Within ωB97X-D3(BJ), the silylation channel of the gas-phase InCl₃ + Si₂Cl₆ reaction leading to In(SiCl₃)Cl₂ + SiCl₄ is found to have an In–Si internuclear separation for the new bond in the first-listed product of 2.52 Å, a Mayer bond order of the first product's new indium–silicon bond of 0.89, a Hirshfeld partial charge on the In atom of the first product of 0.52 e, a new Si–Cl bond length in the second product of 2.02 Å, a Mayer bond index for the Si-Cl bond formed in the second product of 1.25 and a Hirshfeld charge on Si in the second product of 0.34 e.